When O_i in a-InGaZnO4 (at a site where it rests at charge 0 as a peroxide ion, with O bonded to Ga at 1.96 Å, Zn at 2.07 Å, In at 2.38 Å, and O bonded to Ga at 2.05 Å, Ga at 2.12 Å, In at 2.38 Å) is calculated with HSE06 (relaxed in HSE06) (remark: a learned potential made the glass; not checked against measurements, and a related check on crystals missed; the RPA puts such levels lower in energy; one site in one model; includes a lasting rearrangement of the glass), the (2-/0) thermodynamic transition level below the conduction band edge is 1.12 eV.